Simulation summary

r2SCAN+U predicts that MoVAlO6 [P42nm] (calculated at 300 K) has a lattice thermal conductivity (a) of 7.1 W/(m K), a lattice thermal conductivity (b) of 7.1 W/(m K) and a lattice thermal conductivity (c) of 7.1 W/(m K).
r²SCAN gives BiB2O5H [P31] (calculated at 300 K) a lattice thermal conductivity of 1.3 W/(m K), an isotopically pure lattice thermal conductivity of 1.3 W/(m K), a lattice thermal conductivity in 100 nm grains of 1.2 W/(m K), a lattice thermal diffusivity of 0.54 mm²/s, an isochoric heat capacity of 2.38 MJ/(m³ K) and a heat capacity weighted anharmonic linewidth percent of frequency of 4.0.